DFT results

At the r2SCAN level, Al₃Zn₁₃ [Amm2] (remark: metallic, and in good metals electrons carry most of the heat) shows a bulk/shear modulus ratio of 6.80, a speed of sound (longitudinal) of 3.90 km s⁻¹, a transverse wave speed cT of 1.37 km s⁻¹, an average acoustic velocity of 1.56 km s⁻¹, a ΘD of 189 K and a minimum phonon thermal conductivity of 0.61 W/m·K.
At the r2SCAN level, Nb₉O₂₅P [C2] shows a bulk/shear modulus ratio of 2.20, a speed of sound (longitudinal) of 7.78 km s⁻¹, a transverse wave speed cT of 4.14 km s⁻¹, an average acoustic velocity of 4.62 km s⁻¹, a ΘD of 579 K and a minimum phonon thermal conductivity of 1.6 W/m·K.
According to r2SCAN, Ir₂VTiCa [I4̄m2] (remark: metallic, and in good metals electrons carry most of the heat) has a bulk/shear modulus ratio of 3.17, a speed of sound (longitudinal) of 4.78 km s⁻¹, a transverse wave speed cT of 2.25 km s⁻¹, an average acoustic velocity of 2.53 km s⁻¹, a ΘD of 284 K and a minimum phonon thermal conductivity of 0.73 W/m·K.
At the r2SCAN+rVV10 level, HfAg₂Rb₂Te₄ [C222] shows a bulk/shear modulus ratio of 2.01, a speed of sound (longitudinal) of 2.57 km s⁻¹, a transverse wave speed cT of 1.41 km s⁻¹, an average acoustic velocity of 1.57 km s⁻¹, a ΘD of 144 K and a minimum phonon thermal conductivity of 0.28 W/m·K.
According to r2SCAN+rVV10, BiZr₂Ca₂Sb [P4mm] (remark: metallic, and in good metals electrons carry most of the heat) has a bulk/shear modulus ratio of 1.69, a speed of sound (longitudinal) of 4.32 km s⁻¹, a transverse wave speed cT of 2.48 km s⁻¹, an average acoustic velocity of 2.75 km s⁻¹, a ΘD of 273 K and a minimum phonon thermal conductivity of 0.57 W/m·K.
According to r2SCAN, Zn₃Ni₂Ti₃ [P6̄2m] (remark: metallic, and in good metals electrons carry most of the heat) has a bulk/shear modulus ratio of 2.40, a speed of sound (longitudinal) of 5.66 km s⁻¹, a transverse wave speed cT of 2.93 km s⁻¹, an average acoustic velocity of 3.28 km s⁻¹, a ΘD of 402 K and a minimum phonon thermal conductivity of 1.1 W/m·K.
At the r2SCAN level, VCr₃AlS₈ [R3m] shows a bulk/shear modulus ratio of 1.67, a speed of sound (longitudinal) of 5.98 km s⁻¹, a transverse wave speed cT of 3.45 km s⁻¹, an average acoustic velocity of 3.83 km s⁻¹, a ΘD of 433 K and a minimum phonon thermal conductivity of 1.0 W/m·K.
At the r2SCAN level, CdNi₄Tb [F4̄3m] (remark: metallic, and in good metals electrons carry most of the heat) shows a bulk/shear modulus ratio of 2.17, a speed of sound (longitudinal) of 4.87 km s⁻¹, a transverse wave speed cT of 2.60 km s⁻¹, an average acoustic velocity of 2.91 km s⁻¹, a ΘD of 358 K and a minimum phonon thermal conductivity of 0.96 W/m·K.
According to r2SCAN+rVV10, C₁₀H₆Br₄Cl₂CoN₂ [P4̄b2] has a bulk/shear modulus ratio of 1.72, a speed of sound (longitudinal) of 3.41 km s⁻¹, a transverse wave speed cT of 1.95 km s⁻¹, an average acoustic velocity of 2.17 km s⁻¹, a ΘD of 269 K and a minimum phonon thermal conductivity of 0.71 W/m·K.
At the r2SCAN level, μ-Fe₆Ta₇ (remark: metallic, and in good metals electrons carry most of the heat) shows a bulk/shear modulus ratio of 2.10, a speed of sound (longitudinal) of 4.89 km s⁻¹, a transverse wave speed cT of 2.64 km s⁻¹, an average acoustic velocity of 2.95 km s⁻¹, a ΘD of 357 K and a minimum phonon thermal conductivity of 0.94 W/m·K.
At the r2SCAN level, Sc5S2 [C2/c] (remark: metallic, and in good metals electrons carry most of the heat) shows a bulk/shear modulus ratio of 2.70, a speed of sound (longitudinal) of 5.80 km s⁻¹, a transverse wave speed cT of 2.89 km s⁻¹, an average acoustic velocity of 3.24 km s⁻¹, a ΘD of 354 K and a minimum phonon thermal conductivity of 0.87 W/m·K.
At the r2SCAN+rVV10 level, C₁₈H₁₂Lu₂O₁₄ [P1̄] shows a bulk/shear modulus ratio of 2.38, a speed of sound (longitudinal) of 4.42 km s⁻¹, a transverse wave speed cT of 2.30 km s⁻¹, an average acoustic velocity of 2.57 km s⁻¹, a ΘD of 351 K and a minimum phonon thermal conductivity of 1.1 W/m·K.